Simulation summary

Within r2SCAN, Sc2TiZnC (P4/mmm) is found to have a ⟨V_Bader⟩(Sc) of 11.6 Å³, a ⟨V_Bader⟩(Ti) of 13.3 Å³, a ⟨V_Bader⟩(Zn) of 31.0 Å³ and a ⟨V_Bader⟩(C) of 16.3 Å³.
Within r2SCAN+U, Cl6LiRb2U (Fm-3m, No. 225) is found to have a ⟨V_Bader⟩(Rb) of 31.1 Å³, a ⟨V_Bader⟩(Li) of 3.7 Å³, a ⟨V_Bader⟩(U) of 21.0 Å³ and a ⟨V_Bader⟩(Cl) of 34.7 Å³.
Within r2SCAN, Sr2PtCmO6 (P2_1/c, No. 14) is found to have a ⟨V_Bader⟩(Sr) of 16.6 Å³, a ⟨V_Bader⟩(Pt) of 12.0 Å³, an average Bader volume of Cm of 15.6 Å³ and a ⟨V_Bader⟩(O) of 13.4 Å³.
Co2CuGe (I4/mmm, No. 139) was studied in r2SCAN, where its ⟨V_Bader⟩(Co) equals 10.9 Å³, its ⟨V_Bader⟩(Cu) equals 10.5 Å³ and its ⟨V_Bader⟩(Ge) equals 13.1 Å³.
DyLiO8W2 (P2/c, No. 13) was studied in r2SCAN, where its ⟨V_Bader⟩(Li) equals 3.4 Å³, its ⟨V_Bader⟩(Dy) equals 13.3 Å³, its ⟨V_Bader⟩(W) equals 9.0 Å³ and its ⟨V_Bader⟩(O) equals 13.8 Å³.
Within r2SCAN, As4HfNi4Ti2 (Pm, No. 6) is found to have a ⟨V_Bader⟩(Hf) of 13.1 Å³, a ⟨V_Bader⟩(Ti) of 10.2 Å³, a ⟨V_Bader⟩(Ni) of 12.6 Å³ and a ⟨V_Bader⟩(As) of 19.9 Å³.
Within r2SCAN+rVV10, Ho2Te3 (Fddd, No. 70) is found to have a ⟨V_Bader⟩(Ho) of 17.1 Å³ and a ⟨V_Bader⟩(Te) of 44.8 Å³.
Within r2SCAN, Ca13Pd2 (P-1) is found to have a ⟨V_Bader⟩(Ca) of 33.2 Å³ and a ⟨V_Bader⟩(Pd) of 67.4 Å³.
CaIn4Ru (Pmma, No. 51) was studied in r2SCAN, where its ⟨V_Bader⟩(Ca) equals 15.5 Å³, its ⟨V_Bader⟩(Ru) equals 22.0 Å³ and its ⟨V_Bader⟩(In) equals 25.5 Å³.
Within r2SCAN, CsCl-type InYb is found to have a ⟨V_Bader⟩(Yb) of 18.8 Å³ and a ⟨V_Bader⟩(In) of 34.9 Å³.
NiOSZn (P6_3mc, No. 186) was studied in r2SCAN, where its ⟨V_Bader⟩(Zn) equals 11.8 Å³, its ⟨V_Bader⟩(Ni) equals 10.3 Å³, its ⟨V_Bader⟩(O) equals 13.2 Å³ and its ⟨V_Bader⟩(S) equals 19.4 Å³.
Within r2SCAN, CCr2PrSi2 (P4/mmm, No. 123) is found to have a ⟨V_Bader⟩(Pr) of 18.5 Å³, a ⟨V_Bader⟩(Cr) of 10.4 Å³, a ⟨V_Bader⟩(Si) of 18.8 Å³ and a ⟨V_Bader⟩(C) of 11.4 Å³.
Cl6K2SnSr (R3, No. 146) was studied in r2SCAN+rVV10, where its ⟨V_Bader⟩(K) equals 21.7 Å³, its ⟨V_Bader⟩(Sr) equals 18.9 Å³, its ⟨V_Bader⟩(Sn) equals 22.7 Å³ and its ⟨V_Bader⟩(Cl) equals 36.9 Å³.
Within r2SCAN, P5SSc6 (C2/m, No. 12) is found to have a ⟨V_Bader⟩(Sc) of 10.5 Å³, a ⟨V_Bader⟩(P) of 27.0 Å³ and a ⟨V_Bader⟩(S) of 25.3 Å³.
FrNpS2 (P6_3/mmc, No. 194) was studied in r2SCAN+rVV10, where its ⟨V_Bader⟩(Fr) equals 39.6 Å³, its ⟨V_Bader⟩(Np) equals 21.6 Å³ and its ⟨V_Bader⟩(S) equals 31.7 Å³.
BaS3Sr2 (P-3m1, No. 164) was studied in r2SCAN+rVV10, where its ⟨V_Bader⟩(Ba) equals 26.8 Å³, its ⟨V_Bader⟩(Sr) equals 19.2 Å³ and its ⟨V_Bader⟩(S) equals 36.2 Å³.
Ir2Zn (P-3m1) was studied in r2SCAN, where its ⟨V_Bader⟩(Ir) equals 15.5 Å³ and its ⟨V_Bader⟩(Zn) equals 10.9 Å³.
LiTlO2 (I41/amd) was studied in r2SCAN, where its ⟨V_Bader⟩(Li) equals 3.5 Å³, its ⟨V_Bader⟩(Tl) equals 15.0 Å³ and its ⟨V_Bader⟩(O) equals 14.7 Å³.
Fe2Ga9La3 (Immm, No. 71) was studied in r2SCAN, where its ⟨V_Bader⟩(La) equals 22.1 Å³, its ⟨V_Bader⟩(Fe) equals 15.7 Å³ and its ⟨V_Bader⟩(Ga) equals 19.6 Å³.
Within r2SCAN, Cu2MgSr2 (P4/mbm, No. 127) is found to have a ⟨V_Bader⟩(Sr) of 21.6 Å³, a ⟨V_Bader⟩(Mg) of 26.0 Å³ and a ⟨V_Bader⟩(Cu) of 32.8 Å³.
Within r2SCAN, CsK4O6Re (C2/m, No. 12) is found to have a ⟨V_Bader⟩(Cs) of 32.3 Å³, a ⟨V_Bader⟩(K) of 19.5 Å³, a ⟨V_Bader⟩(Re) of 8.9 Å³ and a ⟨V_Bader⟩(O) of 15.6 Å³.
Within r2SCAN, AuNbSe2 (P6_3/mmc, No. 194) is found to have a ⟨V_Bader⟩(Au) of 25.9 Å³, a ⟨V_Bader⟩(Nb) of 14.4 Å³ and a ⟨V_Bader⟩(Se) of 22.7 Å³.
AlAu4Sn3Sr2 (P-4m2, No. 115) was studied in r2SCAN, where its ⟨V_Bader⟩(Sr) equals 19.9 Å³, its ⟨V_Bader⟩(Au) equals 29.2 Å³, its ⟨V_Bader⟩(Al) equals 12.5 Å³ and its ⟨V_Bader⟩(Sn) equals 23.6 Å³.
Cu2SbY2 (P4/mbm, No. 127) was studied in r2SCAN, where its ⟨V_Bader⟩(Y) equals 16.3 Å³, its ⟨V_Bader⟩(Cu) equals 20.3 Å³ and its ⟨V_Bader⟩(Sb) equals 32.2 Å³.
Within r2SCAN, NiScSi2 (Cmcm, No. 63) is found to have a ⟨V_Bader⟩(Sc) of 11.0 Å³, a ⟨V_Bader⟩(Ni) of 15.3 Å³ and a ⟨V_Bader⟩(Si) of 16.3 Å³.
ordered K0.5Li0.5HgF4 (P-1, No. 2) was studied in r2SCAN, where its ⟨V_Bader⟩(K) equals 18.0 Å³, its ⟨V_Bader⟩(Li) equals 3.4 Å³, its ⟨V_Bader⟩(Hg) equals 17.6 Å³ and its ⟨V_Bader⟩(F) equals 15.2 Å³.
Within r2SCAN+U, AlCu2FeO7Sr2 (Ima2, No. 46) is found to have a ⟨V_Bader⟩(Sr) of 16.3 Å³, a ⟨V_Bader⟩(Cu) of 9.6 Å³, a ⟨V_Bader⟩(Fe) of 10.5 Å³, a ⟨V_Bader⟩(Al) of 3.6 Å³ and a ⟨V_Bader⟩(O) of 13.6 Å³.
Within r2SCAN, P6PrSi2 (Cmc2_1, No. 36) is found to have a ⟨V_Bader⟩(Pr) of 20.9 Å³, a ⟨V_Bader⟩(Si) of 8.6 Å³ and a ⟨V_Bader⟩(P) of 24.7 Å³.
Within r2SCAN, LaIr2B2 (Fddd) is found to have a ⟨V_Bader⟩(La) of 20.1 Å³, a ⟨V_Bader⟩(Ir) of 19.6 Å³ and a ⟨V_Bader⟩(B) of 8.6 Å³.
Within r2SCAN+U, Ca2FMoO4 (C2/m, No. 12) is found to have a ⟨V_Bader⟩(Ca) of 11.0 Å³, a ⟨V_Bader⟩(Mo) of 9.7 Å³, a ⟨V_Bader⟩(O) of 12.8 Å³ and a ⟨V_Bader⟩(F) of 12.3 Å³.
Within r2SCAN, CaPdP (Pmc21) is found to have a ⟨V_Bader⟩(Ca) of 13.5 Å³, a ⟨V_Bader⟩(Pd) of 22.7 Å³ and a ⟨V_Bader⟩(P) of 23.3 Å³.
Within r2SCAN, IrLa (Cmcm, No. 63) is found to have a ⟨V_Bader⟩(La) of 21.4 Å³ and a ⟨V_Bader⟩(Ir) of 26.6 Å³.